Computed values

Within r2SCAN+rVV10, La4PTe3 [Cmmm, orthorhombic] is found to have an average net Bader charge per La atom of 1.54 e, an average net Bader charge per P atom of -1.96 e and an average net Bader charge per Te atom of -1.40 e.

Within r²SCAN, NbIrSn [F-43m, cubic] is found to have an average net Bader charge per Nb atom of 1.41 e, an average net Bader charge per Ir atom of -1.78 e and an average net Bader charge per Sn atom of 0.38 e.

Within r2SCAN+U, In2PuCl6 [P2_1/c, monoclinic] is found to have an average net Bader charge per In atom of 0.84 e, an average net Bader charge per Pu atom of 2.27 e and an average net Bader charge per Cl atom of -0.66 e.

Within r²SCAN, PbPt(PO4)2 [C2/m, monoclinic] is found to have an average net Bader charge per Pb atom of 1.60 e, an average net Bader charge per Pt atom of 1.83 e, an average net Bader charge per P atom of 3.86 e and an average net Bader charge per O atom of -1.39 e.

K3YI6 [R-3] was studied in r2SCAN+rVV10, where its average net Bader charge per K atom equals 0.84 e, its average net Bader charge per Y atom equals 1.99 e and its average net Bader charge per I atom equals -0.75 e.

Within r²SCAN, SrPdF5 [C2/c] is found to have an average net Bader charge per Sr atom of 1.76 e, an average net Bader charge per Pd atom of 1.63 e and an average net Bader charge per F atom of -0.68 e.

Within r²SCAN, LaAu3F12 [R-3c, rhombohedral] is found to have an average net Bader charge per La atom of 2.47 e, an average net Bader charge per Au atom of 1.58 e and an average net Bader charge per F atom of -0.60 e.

Within r²SCAN, MgGa2Ge [P4/mmm] is found to have an average net Bader charge per Mg atom of 1.60 e, an average net Bader charge per Ga atom of -0.33 e and an average net Bader charge per Ge atom of -0.94 e.

Within r²SCAN, B33 ZrAl is found to have an average net Bader charge per Zr atom of 0.99 e and an average net Bader charge per Al atom of -0.99 e.

Within r²SCAN, Li3PmBi2 [P-3m1, trigonal] is found to have an average net Bader charge per Li atom of 0.86 e, an average net Bader charge per Pm atom of 1.57 e and an average net Bader charge per Bi atom of -2.08 e.

BHSe [C2/m] was studied in r2SCAN+rVV10, where its average net Bader charge per B atom equals 1.27 e, its average net Bader charge per H atom equals -0.64 e and its average net Bader charge per Se atom equals -0.63 e.

CsPd2Cl5 [Pnma, orthorhombic] was studied in r2SCAN+rVV10, where its average net Bader charge per Cs atom equals 0.88 e, its average net Bader charge per Pd atom equals 0.66 e and its average net Bader charge per Cl atom equals -0.44 e.

Within r2SCAN+rVV10, C7H6INO4S [P21/c] is found to have an average net Bader charge per C atom of 0.18 e, an average net Bader charge per H atom of 0.29 e, an average net Bader charge per O atom of -1.29 e, an average net Bader charge per N atom of -1.40 e, an average net Bader charge per S atom of 3.09 e and an average net Bader charge per I atom of 0.52 e.

Within r²SCAN, TaNbRu2Sb2 [Pm] is found to have an average net Bader charge per Ta atom of 1.34 e, an average net Bader charge per Nb atom of 1.25 e, an average net Bader charge per Ru atom of -1.16 e and an average net Bader charge per Sb atom of -0.13 e.

Within r²SCAN, Ti2Pt9Al [P4/mmm, tetragonal] is found to have an average net Bader charge per Ti atom of 1.70 e, an average net Bader charge per Pt atom of -0.61 e and an average net Bader charge per Al atom of 2.10 e.

SrLaCuO4 [I4mm, tetragonal] was studied in r²SCAN, where its average net Bader charge per Sr atom equals 1.59 e, its average net Bader charge per La atom equals 2.11 e, its average net Bader charge per Cu atom equals 1.38 e and its average net Bader charge per O atom equals -1.27 e.